First-principles data

| crystal | symmetry | theory | result |
|---|---|---|---|
| monoclinic FeZrF$_{7}$ | C2/c | r2SCAN+U+rVV10 | largest atomic moment 4.10 μB; magnetisation 0.00 T; lead of parallel spins over the best other order -99 meV per magnetic atom |
| NbGa4 | Im-3m | r2SCAN | largest atomic moment 0.23 μB; magnetisation 0.06 T; size of the spin polarisation at Fermi level 3 %; lead of parallel spins over the best other order 6 meV per magnetic atom |
| trigonal ScZrTa$_{2}$Fe$_{8}$ | P3m1 | r2SCAN | largest atomic moment 2.58 μB; magnetisation 1.05 T; size of the spin polarisation at Fermi level 15 %; lead of parallel spins over the best other order 37.5 meV per magnetic atom |
| olivine manganese orthogermanate | - | HSE06 | largest atomic moment 4.27 μB; magnetisation 0.00 T; lead of parallel spins over the best other order -25 meV per magnetic atom |
| Mn2Ti3N5 | Immm | r2SCAN | largest atomic moment 3.37 μB; magnetisation 0.00 T; size of the spin polarisation at Fermi level 0.00 %; lead of parallel spins over the best other order -25 meV per magnetic atom |
| CaMnTiN3 | C2/m | r2SCAN | largest atomic moment 2.79 μB; magnetisation 0.00 T; lead of parallel spins over the best other order -244 meV per magnetic atom |
| triclinic NiPd$_{2}$O$_{5}$ | P$\bar{1}$ | r2SCAN+U | largest atomic moment 1.64 μB; magnetisation 0.00 T; lead of parallel spins over the best other order -4 meV per magnetic atom |
| tetragonal Ti$_{3}$Te$_{2}$ | I4/mmm | r2SCAN | largest atomic moment 0.97 μB; magnetisation 0.00 T; size of the spin polarisation at Fermi level 0.00 %; lead of parallel spins over the best other order -52.2 meV per magnetic atom |